First-principles data

The reaction HfCl4 → HfCl3* + Cl* at a full inhibitor layer of (dimethylamino)trimethylsilane (bound by SiMe3(NMe2) → SiC5H14N* + ½ H2; 2.0 per nm²) on bare Rh(111) surface (cell footprint 0.99 nm², gas pressure set to 10 Pa) was studied in transition-state theory on rev-vdW-DF2//r2SCAN+rVV10 (remark: not checked against measurements; from a constrained structure, not a true saddle; its electronic state is in doubt; r2SCAN+rVV10's magnetism here may be an artefact; the inhibitors move aside, over an unknown barrier; the product can fall back, so it assumes a further step that takes 1 s; the rate leaves out the wait in a deeper state, so may be far too fast; the top may be a constrained point on the way into the layer; with estimated vibrations), where its log₁₀ of the net reaction rate per surface site (s⁻¹) at 150 °C, side reactions ignored equals -2.2, its log₁₀ of the net reaction rate per surface site (s⁻¹) at 250 °C, side reactions ignored equals -2.4 and its log₁₀ of the net reaction rate per surface site (s⁻¹) at 350 °C, side reactions ignored equals -4.0. Within transition-state theory on r2SCAN+rVV10, the reaction Si-H* + PH2(tBu) → Si-PH(tBu)* + H2 (PH2(tBu) = (tert-butyl)phosphine) on Si₀.₅Ge₀.₅(100)(2×1) at 1 ML H coverage (one H on each dimer atom) (cell footprint 1.22 nm², gas pressure set to 10 Pa) (remark: this method missed its lab check on sticking probabilities; one random arrangement of the alloy; with estimated vibrations) is found to have a log₁₀ of the net reaction rate per surface site (s⁻¹) at 150 °C, side reactions ignored of -17.4, a log₁₀ of the net reaction rate per surface site (s⁻¹) at 250 °C, side reactions ignored of -14.1, a log₁₀ of the net reaction rate per surface site (s⁻¹) at 350 °C, side reactions ignored of -11.8 and a log₁₀ of the net reaction rate per surface site (s⁻¹) at 450 °C, side reactions ignored of -10.1. Within transition-state theory on ωB97M-V//r2SCAN+rVV10, the reaction MoO2Cl2 → MoO2Cl* + Cl* at a full inhibitor layer of (dimethylamino)trimethylsilane (bound by SiMe3(NMe2) + F* → C2H6N* + SiC3H9F; 2.5 per nm²), less one molecule per cell, on amorphous HfO2 with 6.7 F per nm² (1.19 nm² cell, gas at 10 Pa) (remark: not checked against measurements; one patch of a glass that a learned potential made; the product can fall back, so it assumes a further step that takes 1 s; the slab has a lower form; with estimated vibrations) is found to have a log₁₀ of the net reaction rate per surface site (s⁻¹) at 250 °C, side reactions ignored of -2.8, a log₁₀ of the net reaction rate per surface site (s⁻¹) at 400 °C, side reactions ignored of -5.1 and a log₁₀ of the net reaction rate per surface site (s⁻¹) at 550 °C, side reactions ignored of -6.6. Within transition-state theory on r2SCAN+rVV10, the reaction RuO4 → RuO3* + O* at a full inhibitor layer of methanesulfonic acid (bound by MeSO3H → CH3SO3* + ½ H2; 5.6 per nm²), less one molecule per cell, on TiN(100) (clean surface) (cell footprint 1.78 nm², gas pressure set to 10 Pa) (remark: not checked against measurements; a higher saddle may lie on the way; no saddle was found; the product can fall back, so it assumes a further step that takes 1 s; the products lie above the transition state; with estimated vibrations) is found to have a log₁₀ of the net reaction rate per surface site (s⁻¹) at 150 °C, side reactions ignored of -19.9, a log₁₀ of the net reaction rate per surface site (s⁻¹) at 250 °C, side reactions ignored of -16.1 and a log₁₀ of the net reaction rate per surface site (s⁻¹) at 350 °C, side reactions ignored of -13.5. Within transition-state theory on rev-vdW-DF2//r2SCAN+rVV10, the reaction HfI4 → HfI3* + I* at a full inhibitor layer of butanethiol (bound by BuSH → C4H9S* + ½ H2; 6.1 per nm²), less one molecule per cell, on bare W(110) surface (cell footprint 1.48 nm², gas pressure set to 10 Pa) (remark: not checked against measurements; from a constrained structure, not a true saddle; the inhibitors move aside, over an unknown barrier; the product can fall back, so it assumes a further step that takes 1 s; the reference layer relaxed to a lower form; the top may be a constrained point on the way into the layer; with estimated vibrations) is found to have a log₁₀ of the net reaction rate per surface site (s⁻¹) at 150 °C, side reactions ignored of -22.9, a log₁₀ of the net reaction rate per surface site (s⁻¹) at 250 °C, side reactions ignored of -19.9 and a log₁₀ of the net reaction rate per surface site (s⁻¹) at 350 °C, side reactions ignored of -18.9. The reaction [O]* + MoF6 → F* + [O]MoF5* at a full inhibitor layer of acetic acid (bound by AcOH → C2H3O* + O* + ½ H2; 3.9 per nm²) on bare Mo(110) surface (cell footprint 1.54 nm², gas pressure set to 10 Pa) was studied in transition-state theory on r2SCAN+rVV10 (remark: not checked against measurements; other bonds change too; the adsorbed precursor is ionized, so this holds only at about one per cell; the product can fall back, so it assumes a further step that takes 1 s; what leaves is a radical; with estimated vibrations), where its log₁₀ of the net reaction rate per surface site (s⁻¹) at 250 °C, side reactions ignored equals 4.2, its log₁₀ of the net reaction rate per surface site (s⁻¹) at 400 °C, side reactions ignored equals 3.6 and its log₁₀ of the net reaction rate per surface site (s⁻¹) at 550 °C, side reactions ignored equals 0.8. The reaction O-H* + NiCp2 → O-Ni(C5H5)* + CpH (NiCp2 = bis(cyclopentadienyl)nickel) at a full inhibitor layer of (dimethylamino)trimethylsilane (bound by SiMe3(NMe2) + H* → SiC3H9* + C2H7N; 2.8 per nm²) on amorphous SiO2 with 4.1 OH per nm² (1.45 nm² cell, gas at 10 Pa) was studied in transition-state theory on HSE06-D3(BJ)//r2SCAN+rVV10 (remark: not checked against measurements; one patch of a glass that a learned potential made; the slab has a lower form; with estimated vibrations), where its log₁₀ of the net reaction rate per surface site (s⁻¹) at 150 °C, side reactions ignored equals -26.5, its log₁₀ of the net reaction rate per surface site (s⁻¹) at 250 °C, side reactions ignored equals -21.4 and its log₁₀ of the net reaction rate per surface site (s⁻¹) at 350 °C, side reactions ignored equals -18.0. The reaction O-[C6H11]* + Hf(NMe2)4 → O-Hf(NMe2)3* + [C6H11]NMe2 (Hf(NMe2)4 = tetrakis(dimethylamido)hafnium) at a full inhibitor layer of 3-hexyne (bound by hexyne + H* → C6H11*; 2.7 per nm²) on amorphous MoO₃ with an OH density of 4.1 nm⁻², as a model of native Mo oxide (cell footprint 1.46 nm², gas pressure set to 10 Pa) was studied in transition-state theory on optB88-vdW//r2SCAN+rVV10 (remark: not checked against measurements; a higher saddle may lie on the way; a structure isn't fully relaxed; from a constrained structure, not a true saddle; its electronic state is in doubt; one patch of a glass that a learned potential made; other bonds change too; the true top may be higher; with estimated vibrations), where its log₁₀ of the net reaction rate per surface site (s⁻¹) at 150 °C, side reactions ignored equals 4.1, its log₁₀ of the net reaction rate per surface site (s⁻¹) at 250 °C, side reactions ignored equals 4.1 and its log₁₀ of the net reaction rate per surface site (s⁻¹) at 350 °C, side reactions ignored equals 4.0. Within transition-state theory on optB88-vdW//r2SCAN+rVV10, the reaction Cl* + MoO2Cl2 → MoO2Cl3* (bound by one of its O in the place of that Cl) on Cu(100) with 0.5 ML Cl in fourfold hollows, c(2×2) (cell footprint 1.01 nm², gas pressure set to 10 Pa) (remark: r2SCAN+rVV10 missed its lab check on sticking probabilities; a higher saddle may lie on the way; the product can fall back, so it assumes a further step that takes 1 s; the product is barely a minimum; the saddle may be that of another motion; with estimated vibrations) is found to have a log₁₀ of the net reaction rate per surface site (s⁻¹) at 150 °C, side reactions ignored of -17.3, a log₁₀ of the net reaction rate per surface site (s⁻¹) at 250 °C, side reactions ignored of -16.3, a log₁₀ of the net reaction rate per surface site (s⁻¹) at 350 °C, side reactions ignored of -15.7 and a log₁₀ of the net reaction rate per surface site (s⁻¹) at 450 °C, side reactions ignored of -15.2. Within transition-state theory on optB88-vdW//r2SCAN+rVV10, the reaction [C8H17S]* + Hf(NMe2)4 → NMe2* + [C8H17S]Hf(NMe2)3 (Hf(NMe2)4 = tetrakis(dimethylamido)hafnium) at a full inhibitor layer of 1-octanethiol (bound by OctSH → C8H17S* + ½ H2; 5.7 per nm²) on bare Ru(0001) surface (cell footprint 1.57 nm², gas pressure set to 10 Pa) (remark: not checked against measurements; an inhibitor lifts off the surface, over an unknown barrier; from a constrained structure, not a true saddle; the final products' energy is unknown; with estimated vibrations) is found to have a log₁₀ of the net reaction rate per surface site (s⁻¹) at 150 °C, side reactions ignored of -101.3, a log₁₀ of the net reaction rate per surface site (s⁻¹) at 250 °C, side reactions ignored of -83.2 and a log₁₀ of the net reaction rate per surface site (s⁻¹) at 350 °C, side reactions ignored of -70.9. Within transition-state theory on HSE06-D3(BJ)//r2SCAN+rVV10, the reaction [C4H9S]* + Ru(tmm)(CO)3 → [C4H9S]Ru(tmm)(CO)2* + CO (Ru(tmm)(CO)3 = tricarbonyl(trimethylenemethane)ruthenium) at a full inhibitor layer of butanethiol (bound by BuSH + NH2* → C4H9S* + NH3; 3.4 per nm²), less one molecule per cell, on Si(100)-(2×1), with one NH2 and one H on each dimer, and every NH2 on the same side of the row (1.18 nm² cell, gas at 10 Pa) (remark: not checked against measurements; an unconfirmed saddle; the separated products may be too high; with estimated vibrations) is found to have a log₁₀ of the net reaction rate per surface site (s⁻¹) at 150 °C, side reactions ignored of -16.3, a log₁₀ of the net reaction rate per surface site (s⁻¹) at 250 °C, side reactions ignored of -13.2 and a log₁₀ of the net reaction rate per surface site (s⁻¹) at 350 °C, side reactions ignored of -11.1. Within transition-state theory on r2SCAN+rVV10, the reaction Hf(NMe2)4 → C8H23HfN4* + H* (by C-H scission; Hf(NMe2)4 = tetrakis(dimethylamido)hafnium) at a full inhibitor layer of aniline (bound by aniline → C6H6N* + H*; 4.5 per nm²), less one molecule per cell, on bare C54-TiSi₂(001) slab (cell footprint 1.57 nm², gas pressure set to 10 Pa) (remark: not checked against measurements; assumes that the H is carried off; other bonds change too; the inhibitors move aside, over an unknown barrier; the slab has a lower form; with estimated vibrations) is found to have a log₁₀ of the net reaction rate per surface site (s⁻¹) at 150 °C, side reactions ignored of -20.3, a log₁₀ of the net reaction rate per surface site (s⁻¹) at 250 °C, side reactions ignored of -17.8 and a log₁₀ of the net reaction rate per surface site (s⁻¹) at 350 °C, side reactions ignored of -16.1. Within transition-state theory on r2SCAN+rVV10, the reaction Hf(NMe2)4 → C8H23HfN4* + H* (by C-H scission; Hf(NMe2)4 = tetrakis(dimethylamido)hafnium) on TiC(100) (clean surface) (cell footprint 1.21 nm², gas pressure set to 10 Pa) (remark: this method missed its lab check on sticking probabilities; the product can fall back, so it assumes a further step that takes 1 s) is found to have a log₁₀ of the net reaction rate per surface site (s⁻¹) at 150 °C, side reactions ignored of -6.5, a log₁₀ of the net reaction rate per surface site (s⁻¹) at 250 °C, side reactions ignored of -5.0, a log₁₀ of the net reaction rate per surface site (s⁻¹) at 350 °C, side reactions ignored of -4.1 and a log₁₀ of the net reaction rate per surface site (s⁻¹) at 450 °C, side reactions ignored of -5.3. The reaction [C2H5O]* + Ru(tmm)(CO)3 → [C2H5O]Ru(tmm)(CO)2* + CO (Ru(tmm)(CO)3 = tricarbonyl(trimethylenemethane)ruthenium) at a full inhibitor layer of ethanol (bound by EtOH + OH* → C2H5O* + H2O; 4.5 per nm²) on hydroxylated monoclinic ZrO2(-111), with 4.5 bridging OH per nm² (1.33 nm² cell, gas at 10 Pa) was studied in transition-state theory on r2SCAN+rVV10 (remark: not checked against measurements; an unconfirmed saddle; with estimated vibrations), where its log₁₀ of the net reaction rate per surface site (s⁻¹) at 150 °C, side reactions ignored equals -22.5, its log₁₀ of the net reaction rate per surface site (s⁻¹) at 250 °C, side reactions ignored equals -18.4 and its log₁₀ of the net reaction rate per surface site (s⁻¹) at 350 °C, side reactions ignored equals -15.5. The reaction O-H* + MoO2(acac)2 → O-MoO2(acac)* + Hacac (MoO2(acac)2 = bis(acetylacetonato)dioxomolybdenum) at a full inhibitor layer of bis(dimethylamino)dimethylsilane (bound by SiMe2(NMe2)2 + H* → SiC4H12N* + C2H7N; 1.8 per nm²) on amorphous Al2O3 with 7.2 OH per nm² (1.11 nm² cell, gas at 10 Pa) was studied in transition-state theory on optB88-vdW//r2SCAN+rVV10 (remark: not checked against measurements; a higher saddle may lie on the way; an unconfirmed saddle; crowded by its periodic images; one patch of a glass that a learned potential made; the slab has a lower form; with estimated vibrations), where its log₁₀ of the net reaction rate per surface site (s⁻¹) at 150 °C, side reactions ignored equals -2.9, its log₁₀ of the net reaction rate per surface site (s⁻¹) at 250 °C, side reactions ignored equals -3.2 and its log₁₀ of the net reaction rate per surface site (s⁻¹) at 350 °C, side reactions ignored equals -3.4. Within transition-state theory on r2SCAN+rVV10, the reaction Hf(NMe2)4 → C8H23HfN4* + H* (by C-H scission; Hf(NMe2)4 = tetrakis(dimethylamido)hafnium) at a full inhibitor layer of butanal (bound by butanal → C4H7O* + ½ H2; 6.1 per nm²) on bare Co(0001) surface (cell footprint 1.47 nm², gas pressure set to 10 Pa) (remark: not checked against measurements; a structure isn't fully relaxed; from a constrained structure, not a true saddle; the final products' energy is unknown; the inhibitors move aside, over an unknown barrier; with estimated vibrations) is found to have a log₁₀ of the net reaction rate per surface site (s⁻¹) at 150 °C, side reactions ignored of -64.1, a log₁₀ of the net reaction rate per surface site (s⁻¹) at 250 °C, side reactions ignored of -52.9 and a log₁₀ of the net reaction rate per surface site (s⁻¹) at 350 °C, side reactions ignored of -45.2. Within transition-state theory on r2SCAN+rVV10, the reaction O-H* + MoO2Cl2 → O-MoO2Cl* + HCl at a full inhibitor layer of (dimethylamino)trimethylsilane (bound by SiMe3(NMe2) + H* → SiC3H9* + C2H7N; 2.3 per nm²) on hydroxylated rutile SnO2(110), with 4.7 terminal OH and 4.7 bridging OH per nm² (1.29 nm² cell, gas at 10 Pa) (remark: not checked against measurements; from a constrained structure, not a true saddle; sensitive to the slab's thickness; the products lie above the transition state; with estimated vibrations) is found to have a log₁₀ of the net reaction rate per surface site (s⁻¹) at 250 °C, side reactions ignored of -6.4, a log₁₀ of the net reaction rate per surface site (s⁻¹) at 400 °C, side reactions ignored of -4.4 and a log₁₀ of the net reaction rate per surface site (s⁻¹) at 550 °C, side reactions ignored of -3.1. Within transition-state theory on r2SCAN+rVV10, the reaction Ru(chd)(CO)2* + H2 → Ru(chd)(CO)2(H2) (which leaves the surface) on amorphous Ta2O5 with 4.7 OH per nm², carrying the product of Ru(chd)(CO)3 → Ru(chd)(CO)2* + CO (1.27 nm² cell, gas at 10 Pa) (remark: not checked against measurements; one patch of a glass that a learned potential made; the precursor's own reaction is doubtful; the saddle may be that of another motion; the slab has a lower form) is found to have a log₁₀ of the net reaction rate per surface site (s⁻¹) at 150 °C, side reactions ignored of -2.2, a log₁₀ of the net reaction rate per surface site (s⁻¹) at 250 °C, side reactions ignored of -0.9, a log₁₀ of the net reaction rate per surface site (s⁻¹) at 350 °C, side reactions ignored of 0.0 and a log₁₀ of the net reaction rate per surface site (s⁻¹) at 450 °C, side reactions ignored of 0.7. The reaction Ru(acac)2* + H2 → RuH(acac)* + Hacac on amorphous Si3N4 with 4.3 NH2 and 4.3 NH per nm², carrying the product of N-H* + Ru(acac)3 → N-Ru(acac)2* + Hacac (cell footprint 2.33 nm², gas pressure set to 10 Pa) was studied in transition-state theory on optB88-vdW//r2SCAN+rVV10 (remark: not checked against measurements; a higher saddle may lie on the way; an approximate top, which may be no true saddle; its edge-sharing tetrahedra may be unusually reactive; one patch of a glass that a learned potential made; the slab has a lower form), where its log₁₀ of the net reaction rate per surface site (s⁻¹) at 150 °C, side reactions ignored equals -16.4, its log₁₀ of the net reaction rate per surface site (s⁻¹) at 250 °C, side reactions ignored equals -11.8, its log₁₀ of the net reaction rate per surface site (s⁻¹) at 350 °C, side reactions ignored equals -8.6 and its log₁₀ of the net reaction rate per surface site (s⁻¹) at 450 °C, side reactions ignored equals -6.5. The reaction Mo(CO)3(cht·H)* + H2 → MoH(CO)3* + cht·H2 on amorphous WO3 with 4.1 OH per nm² (a model of tungsten's native oxide), carrying the product of O-H* + Mo(cht)(CO)3 → O-Mo(CO)3(cht·H)* (cell footprint 1.46 nm², gas pressure set to 10 Pa) was studied in transition-state theory on rev-vdW-DF2//r2SCAN+rVV10 (remark: not checked against measurements; a higher saddle may lie on the way; one patch of a glass that a learned potential made; other bonds change too; the precursor's own reaction is doubtful), where its log₁₀ of the net reaction rate per surface site (s⁻¹) at 150 °C, side reactions ignored equals -11.2, its log₁₀ of the net reaction rate per surface site (s⁻¹) at 250 °C, side reactions ignored equals -8.6, its log₁₀ of the net reaction rate per surface site (s⁻¹) at 350 °C, side reactions ignored equals -6.8 and its log₁₀ of the net reaction rate per surface site (s⁻¹) at 450 °C, side reactions ignored equals -5.5.